Relaxed structures from a DFT study of F on O's site next to Mg on Al's site in LaAlO3 (R-3c)

They can include metastable forms and reference structures, such as a clean host or a free molecule. Learned potentials proposed many of the starting structures, and made any amorphous part.

A periodic cell (Al31FLa32MgO95), relaxed in DD-r2SCAN (22.6% exact exchange):
160
Lattice="0 0 -13.0462 0 -12.3347 4.3487 -10.6821 6.1673 4.3487" pbc="T T T"
O -0.168 -4.632 -9.783
O -3.934 -2.429 -9.779
O -1.267 -2.179 -9.776
La -5.339 0.003 -9.785
O -2.821 0.005 -9.796
La -0.022 -0.011 -9.847
O -6.603 2.184 -9.783
Al -5.331 -3.076 -8.689
O -1.411 -8.618 -7.629
La -5.338 -6.169 -7.606
O -2.509 -6.169 -7.602
O -4.068 -3.984 -7.619
O -1.398 -3.712 -7.599
O -5.178 -1.551 -7.586
La -8.014 -1.535 -7.603
La -2.681 -1.547 -7.619
O -6.74 0.632 -7.622
O -1.371 0.636 -7.631
O -4.06 0.887 -7.607
O -7.846 3.074 -7.608
La -5.34 3.083 -7.61
O -9.429 5.236 -7.649
Al -0.018 -9.243 -6.527
Al -8.012 -4.626 -6.514
Al -2.67 -4.62 -6.522
Al -5.334 -0.001 -6.519
Al -0.061 -0.046 -6.471
Al -8.023 4.609 -6.527
O -0.182 -7.676 -5.455
O -5.485 1.548 -5.452
O -9.286 3.679 -5.462
O -1.297 -10.135 -5.45
O -3.947 -9.889 -5.422
La -8.009 -7.706 -5.435
O -5.494 -7.704 -5.441
La -2.685 -7.707 -5.444
O -3.935 -5.529 -5.449
O -6.61 -5.264 -5.424
O -1.269 -5.245 -5.419
La -10.68 -3.082 -5.435
O -8.163 -3.076 -5.448
La -5.344 -3.085 -5.43
O -2.835 -3.076 -5.443
O -6.605 -0.888 -5.435
O -1.267 -0.912 -5.425
O -9.274 -0.635 -5.43
O -3.928 -0.628 -5.422
La -8.008 1.533 -5.439
Al -2.667 -10.793 -4.352
Al -0.004 -6.153 -4.354
Al -10.677 3.084 -4.352
Al -5.331 3.075 -4.35
Al -5.34 -6.165 -4.348
Al -8.012 -1.543 -4.347
Al -2.676 -1.547 -4.343
O -2.517 -9.258 -3.251
La -0.027 -9.175 -3.278
O -4.075 -7.074 -3.271
O -6.747 -6.808 -3.254
O -1.398 -6.83 -3.259
O -10.535 -4.641 -3.258
O -5.162 -4.626 -3.281
La -2.67 -4.628 -3.26
O -1.415 -2.461 -3.271
O -6.746 -2.445 -3.281
O -9.425 -2.188 -3.271
O -4.079 -2.18 -3.265
La -10.68 -0.001 -3.266
La -5.346 -0.003 -3.258
O -9.416 2.18 -3.267
O -4.067 2.161 -3.282
O -6.741 2.421 -3.263
La -7.972 4.591 -3.273
O -10.497 4.653 -3.27
La -8.013 -4.626 -3.236
O -7.865 -0.01 -3.248
O -2.507 -0.014 -3.249
Al -2.679 -7.705 -2.17
Al -5.322 -3.079 -2.188
Al -0.003 -3.081 -2.179
Al -8.011 1.533 -2.171
Al -2.668 1.537 -2.179
La -2.678 -10.784 -1.084
O -0.131 -10.785 -1.133
O -3.931 -8.606 -1.087
O -6.601 -8.356 -1.074
O -1.267 -8.346 -1.08
O -8.235 -6.242 -1.111
La -5.352 -6.159 -1.078
O -2.824 -6.161 -1.098
La 0 -6.162 -1.079
O -6.525 -3.963 -1.139
O -1.249 -3.982 -1.079
O -9.362 -3.68 -1.074
O -3.901 -3.708 -1.093
La -8.016 -1.564 -1.078
O -5.489 -1.525 -1.1
La -2.674 -1.541 -1.088
O -0.161 -1.528 -1.116
O -9.279 0.652 -1.087
O -3.934 0.653 -1.087
O -6.608 0.907 -1.074
La -10.674 3.064 -1.084
O -8.16 3.092 -1.099
La -5.336 3.076 -1.081
Mg -7.973 -4.613 -0.028
Al -2.671 -4.624 -0.002
Al -5.342 -0.001 0
Al -0.001 -0.003 -0.013
O -1.4 -9.913 1.072
O -5.172 -7.744 1.111
La -2.666 -7.711 1.089
O -1.409 -5.533 1.08
F -9.476 -5.293 1.124
O -4.084 -5.273 1.079
La -5.363 -3.09 1.079
O -2.519 -3.093 1.101
La -0.004 -3.095 1.083
O -9.425 -0.893 1.076
O -4.078 -0.909 1.077
O -1.405 -0.651 1.088
O -6.744 -0.64 1.095
O -10.531 1.54 1.094
La -8.008 1.539 1.089
O -5.186 1.537 1.095
La -2.677 1.544 1.083
O -6.761 3.71 1.096
O -9.431 3.989 1.065
O -6.743 -5.605 1.153
O -7.871 -3.054 1.176
Al -5.337 -6.182 2.188
Al -0.005 -6.17 2.179
Al -8.012 -1.531 2.191
Al -2.679 -1.547 2.171
Al -5.347 3.081 2.178
O -2.821 -9.243 3.242
O -9.252 -6.77 3.231
O -1.265 -11.426 3.268
O -6.572 -7.085 3.308
O -1.262 -7.067 3.263
O -3.921 -6.796 3.269
La -7.968 -4.592 3.298
O -5.48 -4.612 3.265
La -2.674 -4.623 3.259
O -9.285 -2.409 3.286
O -6.601 -2.16 3.305
O -8.168 0.017 3.252
O -9.271 2.459 3.264
Al -8.006 -7.706 4.346
Al -2.667 -7.706 4.344
Al -10.679 -3.083 4.344
Al -8.007 1.545 4.346
O -4.078 -8.356 5.434
O -7.864 -6.173 5.447
O -9.415 -3.99 5.424
O -6.746 -3.739 5.434
O -9.418 0.894 5.436
La -10.676 -6.162 5.452
O -10.54 -1.55 5.454
O -9.28 -5.516 7.606

A periodic cell (Al31FLa32MgO95), relaxed in r2SCAN:
160
Lattice="0 0 -13.1111 0 -12.3986 4.3704 -10.7375 6.1993 4.3704" pbc="T T T"
La -0.023 -0.012 -9.896
O -1.262 -7.113 -9.831
O -0.181 -4.655 -9.833
O -3.949 -2.449 -9.827
O -1.268 -2.18 -9.824
La -5.367 0.003 -9.833
O -2.847 0.006 -9.847
O -6.631 2.186 -9.83
Al -5.359 -3.092 -8.732
Al -2.681 1.549 -8.744
O -1.425 -8.676 -7.669
O -4.095 -4.018 -7.66
La -2.695 -1.556 -7.657
O -6.782 0.623 -7.661
O -1.386 0.626 -7.669
O -9.483 5.249 -7.691
La -5.366 -6.201 -7.644
O -2.509 -6.203 -7.638
O -1.411 -3.723 -7.637
O -5.192 -1.562 -7.62
La -8.056 -1.544 -7.64
O -4.088 0.901 -7.646
O -7.873 3.088 -7.643
La -5.367 3.098 -7.648
Al -0.018 -9.291 -6.56
Al -2.685 -4.644 -6.554
Al -5.362 -0.001 -6.552
Al -8.065 4.633 -6.56
Al -8.053 -4.65 -6.547
Al -0.062 -0.048 -6.502
O -1.296 -10.198 -5.475
La -8.051 -7.746 -5.462
O -5.535 -7.743 -5.47
La -2.7 -7.747 -5.472
O -0.197 -7.713 -5.486
O -3.95 -5.567 -5.477
La -10.735 -3.098 -5.462
O -8.217 -3.09 -5.478
La -5.373 -3.101 -5.457
O -2.864 -3.09 -5.473
O -6.633 -0.901 -5.46
O -9.315 -0.627 -5.457
La -8.05 1.541 -5.466
O -5.526 1.559 -5.482
O -9.329 3.689 -5.488
O -3.961 -9.929 -5.448
O -6.639 -5.28 -5.45
O -1.271 -5.259 -5.443
O -1.268 -0.928 -5.449
O -3.942 -0.618 -5.447
Al -5.368 -6.197 -4.37
Al -0.004 -6.185 -4.376
Al -8.053 -1.551 -4.369
Al -2.69 -1.555 -4.364
Al -10.733 3.1 -4.373
Al -5.358 3.091 -4.372
O -2.518 -9.307 -3.265
La -0.029 -9.222 -3.295
O -4.101 -7.122 -3.289
O -1.41 -6.857 -3.276
O -6.788 -6.833 -3.27
O -10.576 -4.668 -3.27
La -8.054 -4.65 -3.252
O -5.175 -4.65 -3.297
La -2.684 -4.652 -3.276
O -6.788 -2.47 -3.298
O -1.429 -2.487 -3.288
O -9.482 -2.191 -3.29
O -4.107 -2.181 -3.282
La -10.735 0 -3.282
O -7.895 -0.012 -3.262
La -5.375 -0.003 -3.275
O -2.507 -0.016 -3.262
O -9.471 2.18 -3.284
O -4.093 2.159 -3.301
O -6.781 2.441 -3.28
La -8.015 4.615 -3.289
O -10.54 4.675 -3.284
Al -2.693 -7.745 -2.181
Al -5.349 -3.095 -2.199
Al -0.003 -3.097 -2.19
Al -8.053 1.542 -2.182
Al -2.682 1.545 -2.19
La -2.691 -10.839 -1.09
O -0.145 -10.84 -1.14
O -3.946 -8.659 -1.092
O -6.63 -8.386 -1.076
O -1.267 -8.378 -1.084
O -8.294 -6.272 -1.121
La -5.378 -6.191 -1.084
O -2.849 -6.191 -1.105
La 0 -6.194 -1.084
O -6.55 -3.995 -1.144
O -1.249 -4.011 -1.082
O -9.403 -3.681 -1.077
O -3.913 -3.715 -1.099
La -8.058 -1.571 -1.084
O -5.531 -1.532 -1.106
La -2.688 -1.549 -1.094
O -0.175 -1.534 -1.126
O -9.322 0.647 -1.091
O -3.949 0.647 -1.091
O -6.637 0.923 -1.078
La -10.729 3.08 -1.089
O -8.214 3.11 -1.107
La -5.364 3.092 -1.086
Mg -8.013 -4.637 -0.028
Al -2.684 -4.648 -0.002
Al -5.37 -0.001 0
Al -0.001 -0.003 -0.013
O -1.413 -9.956 1.077
O -5.185 -7.787 1.12
La -2.68 -7.752 1.095
O -1.422 -5.573 1.085
F -9.531 -5.312 1.128
O -4.112 -5.292 1.082
La -5.39 -3.105 1.084
O -2.521 -3.111 1.108
La -0.004 -3.112 1.088
O -9.479 -0.911 1.079
O -4.105 -0.925 1.081
O -6.784 -0.633 1.101
O -1.417 -0.646 1.093
O -10.572 1.546 1.103
La -8.05 1.547 1.094
O -5.201 1.545 1.102
La -2.691 1.552 1.089
O -6.802 3.718 1.101
O -9.486 4.018 1.068
O -6.783 -5.649 1.156
O -7.894 -3.071 1.186
Al -5.365 -6.215 2.199
Al -0.005 -6.202 2.19
Al -2.693 -1.556 2.181
Al -8.052 -1.539 2.203
Al -5.375 3.097 2.189
O -9.295 -6.793 3.248
O -1.266 -11.472 3.287
O -2.849 -9.289 3.255
O -6.599 -7.13 3.327
O -3.935 -6.818 3.287
La -8.01 -4.616 3.314
O -5.522 -4.634 3.277
La -2.688 -4.647 3.275
O -9.327 -2.431 3.302
O -6.63 -2.157 3.325
O -8.224 0.02 3.265
O -9.313 2.485 3.282
Al -8.048 -7.746 4.367
Al -2.681 -7.746 4.366
Al -10.734 -3.099 4.366
Al -8.049 1.553 4.368
O -9.469 -4.022 5.45
O -4.106 -8.39 5.46
La -10.731 -6.194 5.479
O -7.893 -6.206 5.476
O -6.787 -3.75 5.46
O -10.583 -1.559 5.482
O -9.473 0.909 5.462
O -9.323 -5.553 7.645

A periodic cell (Al31FLa32MgO95, charge +2, net moment 2 μB), relaxed in HSEsol:
160
Lattice="0 0 -12.9794 0 -12.2856 4.3265 -10.6397 6.1428 4.3265" pbc="T T T"
O -1.392 -0.616 -11.867
Al -0.013 -6.146 -10.803
Al -2.655 -1.535 -10.811
La -0.03 -0.022 -9.782
La -5.297 0.053 -9.753
La -2.639 -4.606 -9.721
O -0.176 -4.645 -9.687
O -1.259 -2.196 -9.741
O -2.808 -0.023 -9.701
La -7.986 4.61 -9.714
Al -0.005 -3.079 -8.654
Al -2.651 -7.679 -8.645
Al -5.286 -3.106 -8.64
Al -2.656 1.531 -8.65
O -5.239 -1.501 -7.682
La -2.651 -10.739 -7.572
O -1.395 -8.57 -7.569
O -2.495 -6.108 -7.597
La -0.002 -6.146 -7.566
O -6.731 -3.689 -7.563
La -2.678 -1.536 -7.579
O -6.72 0.679 -7.566
O -1.377 0.656 -7.559
O -4.053 0.905 -7.553
O -7.808 3.094 -7.61
La -5.321 3.065 -7.572
O -9.385 5.236 -7.576
O -4.038 -8.284 -7.53
La -5.298 -6.134 -7.524
O -4.055 -3.922 -7.53
O -1.398 -3.664 -7.535
La -8.008 -1.518 -7.525
O -9.388 0.917 -7.544
Al -0.002 -9.197 -6.467
Al -7.981 -4.607 -6.461
Al -2.655 -4.601 -6.474
Al -5.329 0.001 -6.501
Al -7.989 4.587 -6.488
Al -0.069 -0.047 -6.427
O -3.924 -0.692 -5.457
O -1.272 -10.126 -5.421
O -3.939 -9.888 -5.408
O -5.492 -7.699 -5.38
La -2.67 -7.68 -5.413
O -0.202 -7.665 -5.39
O -3.925 -5.543 -5.439
O -6.577 -5.258 -5.407
O -1.261 -5.248 -5.4
La -10.638 -3.072 -5.387
O -8.134 -3.093 -5.366
La -5.319 -3.078 -5.38
O -2.822 -3.109 -5.354
La -0.014 -3.102 -5.398
O -1.272 -0.95 -5.415
O -6.579 -0.928 -5.427
O -9.233 -0.663 -5.417
La -7.976 1.513 -5.418
O -5.462 1.501 -5.378
La -2.677 1.531 -5.402
O -9.246 3.629 -5.445
Al -10.632 -6.146 -4.32
Al -5.321 -6.143 -4.32
Al -0.003 -6.137 -4.328
Al -2.669 -1.554 -4.322
Al -7.98 -1.546 -4.312
Al -5.307 3.059 -4.328
O -2.511 -9.196 -3.27
O -5.141 -4.586 -3.281
O -7.82 0.006 -3.259
O -2.503 0.011 -3.278
La -7.998 4.496 -3.292
O -10.459 4.663 -3.29
La -0.08 -9.139 -3.243
O -4.065 -7.025 -3.23
O -1.384 -6.784 -3.21
O -6.721 -6.75 -3.208
O -10.456 -4.598 -3.231
La -7.972 -4.61 -3.21
La -2.651 -4.61 -3.237
O -6.731 -2.438 -3.206
O -1.407 -2.431 -3.222
O -9.382 -2.148 -3.214
O -4.076 -2.137 -3.232
La -5.317 -0.002 -3.249
La -0.012 0.007 -3.212
O -9.379 2.192 -3.233
O -4.051 2.174 -3.246
O -6.709 2.431 -3.223
Al -2.669 -7.679 -2.154
Al -5.291 -3.077 -2.155
Al -7.981 1.526 -2.16
Al -2.654 1.53 -2.163
O -0.146 -10.774 -1.065
O -3.923 -8.604 -1.107
O -6.574 -8.355 -1.083
O -1.272 -8.342 -1.079
La -5.294 -6.186 -1.107
O -2.814 -6.166 -1.052
La -0.013 -6.14 -1.056
O -6.445 -4.022 -1.051
O -1.231 -4.004 -1.079
O -3.85 -3.696 -1.114
La -7.97 -1.512 -1.102
La -2.643 -1.526 -1.091
O -0.159 -1.548 -1.062
O -9.237 0.619 -1.098
O -3.922 0.627 -1.105
O -6.578 0.887 -1.087
La -5.287 3.027 -1.102
O -8.143 3.062 -1.062
O -8.198 -6.25 -1.032
O -9.273 -3.622 -1.005
O -5.472 -1.549 -1.04
Al -0.005 -9.215 0.007
Mg -7.94 -4.624 0.008
Al -2.65 -4.607 -0.005
Al -5.319 0.011 0.001
Al -8.033 4.61 0.003
La -5.226 -3.033 1.043
O -5.149 1.577 1.038
O -6.676 3.783 1.001
O -1.394 -9.85 1.103
O -5.127 -7.682 1.073
La -2.636 -7.7 1.085
O -1.423 -5.493 1.107
O -4.1 -5.212 1.067
O -2.515 -3.051 1.061
La -0.002 -3.079 1.079
O -9.376 -0.909 1.067
O -4.057 -0.864 1.099
O -6.724 -0.577 1.122
O -10.471 1.544 1.063
La -7.976 1.563 1.07
O -9.382 3.986 1.102
F -9.445 -5.21 1.166
O -6.803 -5.667 1.333
O -7.703 -3.039 1.258
Al -5.237 -6.147 2.178
Al -8.019 -1.464 2.181
Al -10.638 3.065 2.172
O -1.261 -7.07 3.235
O -6.604 -7.02 3.189
O -9.234 -6.77 3.218
O -3.918 -2.453 3.23
O -9.254 -2.426 3.25
O -6.6 -2.245 3.182
O -6.6 2.172 3.175
O -9.235 2.421 3.24
O -1.254 -11.401 3.251
O -2.82 -9.235 3.271
O -3.915 -6.802 3.256
O -5.442 -4.636 3.303
O -8.131 -0.018 3.296
La -7.976 -4.586 3.365
Al -7.983 1.547 4.324
O -7.825 -6.123 5.386
O -9.382 -3.951 5.43
O -10.502 -1.518 5.396
Al -5.31 -9.198 6.476
O -9.237 -5.523 7.567

A periodic cell (Al31FLa32MgO95, charge +1, net moment 1 μB), relaxed in HSEsol:
160
Lattice="0 0 -12.9794 0 -12.2856 4.3265 -10.6397 6.1428 4.3265" pbc="T T T"
O -1.392 -0.632 -11.874
La -0.032 -0.013 -9.79
La -2.655 -4.591 -9.722
O -0.194 -4.627 -9.717
O -1.265 -2.173 -9.718
La -5.318 0.013 -9.73
O -2.825 -0.001 -9.731
La -7.984 4.611 -9.723
Al -0.006 -3.081 -8.658
Al -2.655 1.534 -8.652
Al -2.654 -7.678 -8.649
Al -5.307 -3.059 -8.638
La -2.659 -10.747 -7.57
O -1.398 -8.59 -7.593
O -2.477 -6.132 -7.573
O -4.048 -3.965 -7.574
O -6.719 -3.704 -7.553
La -7.982 -1.523 -7.556
La -2.673 -1.537 -7.572
O -6.705 0.635 -7.602
O -1.369 0.628 -7.589
O -9.381 0.908 -7.55
O -7.789 3.069 -7.584
La -5.315 3.06 -7.575
O -9.381 5.215 -7.603
O -4.039 -8.3 -7.543
La -5.3 -6.123 -7.533
O -1.391 -3.682 -7.54
O -5.138 -1.536 -7.549
O -4.04 0.902 -7.548
Al -0.013 -9.208 -6.49
Al -7.979 -4.607 -6.472
Al -2.657 -4.602 -6.482
Al -5.31 -0.003 -6.483
Al -7.988 4.583 -6.491
Al -0.063 -0.046 -6.433
O -1.289 -10.117 -5.434
O -3.942 -9.85 -5.382
O -5.505 -7.679 -5.411
La -2.668 -7.682 -5.415
O -0.201 -7.658 -5.411
O -3.928 -5.53 -5.44
O -6.583 -5.239 -5.387
O -1.268 -5.226 -5.38
La -10.635 -3.069 -5.398
O -8.148 -3.076 -5.395
La -5.322 -3.071 -5.391
O -2.841 -3.077 -5.394
La -0.012 -3.099 -5.399
O -6.582 -0.909 -5.413
O -1.268 -0.932 -5.407
O -9.241 -0.634 -5.394
O -3.913 -0.624 -5.383
La -7.976 1.507 -5.42
O -5.488 1.527 -5.412
La -2.667 1.537 -5.405
O -9.251 3.635 -5.448
Al -5.321 -6.143 -4.324
Al -0.002 -6.133 -4.327
Al -7.983 -1.545 -4.314
Al -2.667 -1.545 -4.314
Al -5.305 3.057 -4.33
La -0.033 -9.137 -3.255
O -4.061 -7.053 -3.256
O -5.121 -4.608 -3.262
O -1.405 -2.458 -3.251
O -4.046 2.144 -3.273
O -9.371 2.168 -3.26
La -7.998 4.494 -3.296
O -10.446 4.636 -3.264
O -2.484 -9.212 -3.248
O -6.718 -6.764 -3.215
O -1.384 -6.788 -3.22
O -10.467 -4.617 -3.244
La -7.982 -4.614 -3.214
La -2.653 -4.609 -3.237
O -6.731 -2.464 -3.231
O -9.39 -2.16 -3.234
O -4.071 -2.153 -3.231
La -10.638 -0.006 -3.246
O -7.81 -0.01 -3.237
La -5.323 -0.012 -3.245
O -2.474 -0.011 -3.234
O -6.703 2.42 -3.223
Al -2.661 -7.681 -2.16
Al -5.295 -3.082 -2.154
Al -0.002 -3.073 -2.158
Al -7.982 1.518 -2.157
Al -2.654 1.527 -2.166
O -0.153 -10.749 -1.105
O -3.92 -8.596 -1.105
O -6.576 -8.332 -1.062
O -1.266 -8.313 -1.064
O -8.208 -6.243 -1.055
La -5.3 -6.176 -1.11
O -2.832 -6.149 -1.08
O -6.457 -4.029 -1.074
O -1.24 -3.991 -1.079
O -9.31 -3.66 -1.062
O -3.862 -3.678 -1.093
La -7.99 -1.554 -1.069
O -5.494 -1.538 -1.067
La -2.659 -1.533 -1.082
O -0.181 -1.529 -1.092
O -9.245 0.627 -1.097
O -3.933 0.639 -1.102
O -6.588 0.907 -1.057
La -5.293 3.024 -1.099
O -8.161 3.079 -1.09
Al 0.001 -9.213 0.002
Mg -7.963 -4.602 -0.01
Al -2.661 -4.603 -0.002
Al -5.322 0.002 0.003
Al 0 -0.003 -0.006
Al -8.03 4.615 -0.003
O -6.676 3.756 0.979
La -0.003 -12.275 1.106
O -1.39 -9.859 1.09
O -5.11 -7.7 1.095
La -2.632 -7.696 1.078
O -1.421 -5.517 1.081
F -9.452 -5.247 1.139
O -4.105 -5.218 1.063
O -2.496 -3.074 1.092
La -0.006 -3.083 1.077
La -5.318 -3.031 1.085
O -9.374 -0.902 1.063
O -4.055 -0.897 1.07
O -6.709 -0.614 1.115
O -10.46 1.538 1.082
La -7.975 1.535 1.078
O -5.143 1.552 1.068
O -9.381 3.985 1.095
O -7.791 -3.055 1.179
O -6.798 -5.676 1.302
Al -5.238 -6.145 2.175
Al -0.011 -6.147 2.172
Al -7.975 -1.524 2.186
Al -2.663 -1.537 2.166
O -2.837 -9.216 3.238
O -1.266 -7.062 3.231
O -6.602 -7.012 3.183
O -9.23 -6.739 3.231
O -3.919 -2.427 3.242
O -8.159 0.015 3.244
O -6.606 2.185 3.181
O -1.263 -11.376 3.266
O -3.921 -6.771 3.277
O -5.463 -4.6 3.264
La -7.952 -4.542 3.32
O -9.252 -2.414 3.257
O -6.577 -2.138 3.305
La -10.638 0.003 3.257
O -9.244 2.456 3.263
Al -7.983 1.544 4.316
O -7.804 -6.137 5.399
O -9.376 -3.973 5.403
O -10.483 -1.534 5.416
Al -5.313 -9.203 6.477
O -9.242 -5.518 7.556

A periodic cell (Al31FLa32MgO95), relaxed in HSEsol:
160
Lattice="0 0 -12.9794 0 -12.2856 4.3265 -10.6397 6.1428 4.3265" pbc="T T T"
O -1.409 -0.63 -11.896
La -0.025 -0.012 -9.798
O -0.187 -4.616 -9.729
O -3.908 -2.436 -9.729
O -1.253 -2.157 -9.728
La -5.317 0.003 -9.735
O -2.828 0.003 -9.744
Al -2.657 1.534 -8.656
Al -5.31 -3.064 -8.644
O -1.418 -8.601 -7.588
La -5.317 -6.144 -7.567
O -2.479 -6.143 -7.566
O -4.062 -3.985 -7.579
O -1.403 -3.678 -7.558
La -7.983 -1.53 -7.564
La -2.671 -1.541 -7.579
O -6.726 0.613 -7.58
O -1.381 0.615 -7.588
O -4.057 0.903 -7.57
O -7.794 3.064 -7.572
La -5.318 3.07 -7.572
O -9.401 5.198 -7.61
O -5.138 -1.544 -7.548
Al -0.017 -9.206 -6.494
Al -7.98 -4.608 -6.481
Al -2.66 -4.602 -6.488
Al -5.313 -0.001 -6.486
Al -7.992 4.59 -6.493
Al -0.059 -0.046 -6.439
O -1.278 -10.115 -5.42
O -3.919 -9.834 -5.397
La -7.977 -7.675 -5.407
O -5.492 -7.676 -5.41
La -2.676 -7.677 -5.417
O -0.202 -7.646 -5.427
O -3.91 -5.527 -5.423
O -6.574 -5.228 -5.398
O -1.255 -5.208 -5.392
La -10.637 -3.07 -5.407
O -8.149 -3.065 -5.419
La -5.324 -3.074 -5.402
O -2.845 -3.066 -5.413
O -6.567 -0.903 -5.405
O -1.249 -0.932 -5.396
O -9.225 -0.617 -5.406
O -3.899 -0.608 -5.397
La -7.976 1.526 -5.412
O -5.483 1.541 -5.423
O -9.239 3.644 -5.436
Al -5.319 -6.14 -4.326
Al -0.004 -6.129 -4.332
Al -7.98 -1.537 -4.325
Al -2.665 -1.542 -4.32
Al -10.635 3.072 -4.329
Al -5.31 3.062 -4.328
La -0.03 -9.136 -3.263
O -4.069 -7.061 -3.253
O -5.12 -4.604 -3.269
O -6.732 -2.452 -3.26
O -1.422 -2.469 -3.251
O -9.401 -2.161 -3.257
O -4.061 2.136 -3.265
O -10.435 4.637 -3.258
La -7.941 4.572 -3.257
O -2.489 -9.22 -3.236
O -6.731 -6.76 -3.234
O -1.401 -6.787 -3.242
O -10.473 -4.622 -3.241
La -7.981 -4.607 -3.218
La -2.659 -4.611 -3.243
O -4.075 -2.149 -3.248
La -10.637 0 -3.25
O -7.816 -0.009 -3.234
La -5.326 -0.002 -3.242
O -2.476 -0.012 -3.234
O -9.389 2.157 -3.248
O -6.723 2.427 -3.247
Al -2.668 -7.675 -2.159
Al -5.3 -3.067 -2.177
Al -0.002 -3.068 -2.168
Al -7.979 1.528 -2.16
Al -2.658 1.531 -2.168
La -2.667 -10.741 -1.079
O -0.153 -10.744 -1.123
O -3.905 -8.59 -1.082
O -6.565 -8.306 -1.069
O -1.251 -8.297 -1.076
O -8.227 -6.218 -1.102
La -5.328 -6.136 -1.073
O -2.83 -6.137 -1.09
La 0 -6.139 -1.073
O -6.486 -3.972 -1.132
O -1.232 -3.985 -1.071
O -3.872 -3.677 -1.092
O -9.311 -3.644 -1.068
La -7.984 -1.556 -1.072
O -5.489 -1.523 -1.09
La -2.663 -1.534 -1.084
O -0.18 -1.522 -1.11
O -9.232 0.631 -1.082
O -3.908 0.63 -1.082
O -6.571 0.918 -1.07
La -10.631 3.051 -1.078
O -8.146 3.079 -1.092
La -5.315 3.063 -1.075
Mg -7.941 -4.596 -0.027
Al -2.66 -4.605 -0.002
Al -5.321 -0.001 0
Al -0.001 -0.003 -0.013
O -1.405 -9.854 1.068
O -5.132 -7.712 1.105
La -2.655 -7.681 1.084
O -6.73 -5.6 1.15
O -1.415 -5.527 1.078
F -9.454 -5.247 1.117
O -4.081 -5.234 1.071
La -5.341 -3.076 1.072
O -2.491 -3.08 1.093
La -0.004 -3.083 1.077
O -9.397 -0.905 1.071
O -4.072 -0.921 1.073
O -6.727 -0.616 1.092
O -10.469 1.535 1.088
La -7.976 1.534 1.084
O -5.145 1.534 1.086
La -2.666 1.538 1.077
O -6.746 3.68 1.094
O -9.405 3.992 1.058
O -7.814 -3.04 1.166
Al -5.316 -6.158 2.177
Al -0.004 -6.145 2.168
Al -7.979 -1.524 2.18
Al -2.669 -1.541 2.159
Al -5.326 3.069 2.167
O -2.831 -9.208 3.228
O -1.244 -7.06 3.246
O -3.893 -6.752 3.25
O -9.202 -6.725 3.211
O -5.477 -4.595 3.249
La -2.664 -4.604 3.242
O -8.157 0.016 3.238
O -6.565 2.155 3.246
O -9.223 2.466 3.245
O -1.25 -11.364 3.251
O -6.532 -7.075 3.293
La -7.935 -4.572 3.281
O -9.237 -2.42 3.266
O -6.566 -2.134 3.288
Al -7.975 -7.675 4.323
Al -2.657 -7.676 4.322
Al -10.637 -3.071 4.322
Al -7.976 1.539 4.324
O -4.074 -8.303 5.406
La -10.633 -6.137 5.423
O -7.814 -6.146 5.417
O -9.388 -3.989 5.398
O -6.73 -3.706 5.406
O -10.478 -1.541 5.422
O -9.392 0.911 5.409
O -9.233 -5.512 7.567
